Computed values

compound  symmetry  method  remark  energy of mixing from MnPd and MnNi in the P4/mmm structure [meV/atom]
tetragonal Mn2NiPd  P4/mmm, #123  SevenNet-l3i5 (machine-learned potential)  doubtful: it relaxed to a cell whose proportions differ from the given one's by over 8%  41.70